Computed values

We ran r2SCAN+U on BiMn₂O₆ in P3̄1m, #162 and found that its magnetic moment is 0.0 Bohr magnetons per atom.
When UCo2 in Fd-3m is calculated with DFT-r2SCAN, the magnetic moment is 0.3 Bohr magnetons per atom.
We ran DFT-r2SCAN on NaAg₂EuF₈ in I422, #97 and found that its magnetic moment is 0.7 Bohr magnetons per atom.
When BaCe₂MnN₄ in Cmcm, #63 is calculated with DFT-r2SCAN, the magnetic moment is 0.0 Bohr magnetons per atom.
We ran DFT-r2SCAN on MoFeAs2 in Pmc21 and found that its magnetic moment is 0.6 Bohr magnetons per atom.
We ran DFT-r2SCAN on Y3Co8 in Im-3m and found that its magnetic moment is 1.1 Bohr magnetons per atom.
We ran r2SCAN+rVV10 on RbPaCl₅ in C2/c, #15 and found that its magnetic moment is 0.0 Bohr magnetons per atom.
When CaNbRu in P4/nmm, #129 is calculated with DFT-r2SCAN, the magnetic moment is 0.1 Bohr magnetons per atom.
We ran DFT-r2SCAN on Chevrel phase LiMo₆Se₈ in R3̄, #148 and found that its magnetic moment is 0.0 Bohr magnetons per atom.
We ran DFT-r2SCAN on Ti2Co3In in P-3m1 and found that its magnetic moment is 0.3 Bohr magnetons per atom.
When MgMn₃(P₂O₇)₂ in P2₁/c, #14 is calculated with r2SCAN+U, the magnetic moment is 0.2 Bohr magnetons per atom.
When CsFe₂P₆O₁₈ in C2/m, #12 is calculated with r2SCAN+U, the magnetic moment is 0.0 Bohr magnetons per atom.
We ran r2SCAN+rVV10 on USn2S4 in Pbam and found that its magnetic moment is 0.3 Bohr magnetons per atom.
When Ca3Ag(CO3)4 in C2 is calculated with DFT-r2SCAN, the magnetic moment is 0.1 Bohr magnetons per atom.
We ran r2SCAN+U on Cd2MnSbO6 in C2/m and found that its magnetic moment is 0.0 Bohr magnetons per atom.
When CsK2Cu2Cl7 in I4/mmm is calculated with r2SCAN+rVV10, the magnetic moment is 0.0 Bohr magnetons per atom.
When Cs₂SrNiF₆ in Fm3̄m, #225 is calculated with r2SCAN+U, the magnetic moment is 0.0 Bohr magnetons per atom.
When Rh₂MnAl in P4/mmm, #123 is calculated with DFT-r2SCAN, the magnetic moment is 0.0 Bohr magnetons per atom.
We ran DFT-r2SCAN on FrK₂PdF₅ in P4/mbm, #127 and found that its magnetic moment is 0.0 Bohr magnetons per atom.
When PuBr₂ in P6₃mc, #186 is calculated with r2SCAN+rVV10, the magnetic moment is 2.0 Bohr magnetons per atom.
We ran r2SCAN+rVV10 on K2PdVS4 in Fddd and found that its magnetic moment is 0.0 Bohr magnetons per atom.
When RbMn3AlO8 in Cm is calculated with r2SCAN+U, the magnetic moment is 0.0 Bohr magnetons per atom.
When RbK₂CeI₆ in R3, #146 is calculated with r2SCAN+U, the magnetic moment is 0.1 Bohr magnetons per atom.
When Rb₂ScPuS₄ in P2/m, #10 is calculated with r2SCAN+rVV10, the magnetic moment is 0.0 Bohr magnetons per atom.
We ran DFT-r2SCAN on Li₄PbCrO₆ in C2, #5 and found that its magnetic moment is 0.0 Bohr magnetons per atom.
We ran DFT-r2SCAN on La₂CuZrO₆ in P2₁/m, #11 and found that its magnetic moment is 0.0 Bohr magnetons per atom.
We ran DFT-r2SCAN on Ag₅Rh₂F₁₂ in C2/m, #12 and found that its magnetic moment is 0.0 Bohr magnetons per atom.
We ran r2SCAN+U on Ba₂FeIrO₆ in P3̄m1, #164 and found that its magnetic moment is 0.1 Bohr magnetons per atom.
When Ce₄Pd₁₂Sn₂₅ in Im3̄, #204 is calculated with DFT-r2SCAN, the magnetic moment is 0.0 Bohr magnetons per atom.
We ran DFT-r2SCAN on Fr4NaCd3F12 in Im-3m and found that its magnetic moment is 0.1 Bohr magnetons per atom.
When Na2ScPaS4 in P2/m is calculated with DFT-r2SCAN, the magnetic moment is 0.0 Bohr magnetons per atom.
When Ca₂LaCo₄Ga₂ in C2/m, #12 is calculated with DFT-r2SCAN, the magnetic moment is 0.5 Bohr magnetons per atom.